DFT results

* zinc chromium aluminum oxide Zn2CrAl3O8 in R-3m, #166, point defect Pb_{Cr}, sublattice concentration 1/4: HSE06 hybrid DFT computed widest gap near the Fermi level 2.057 eV, computed gap between filled and empty levels 1.077 eV, largest spin moment on one atom 2.600 μB
* akimotoite (MgSiO3), point defect Pt_{Mg}, sublattice concentration 1/8: r2SCAN meta-GGA computed widest gap near the Fermi level 1.898 eV, computed gap between filled and empty levels 1.898 eV; vs lab value: undoped MgSiO3 (enstatite, Pbca): band gap 8.8 eV (300 K, normal-incidence specular reflectance)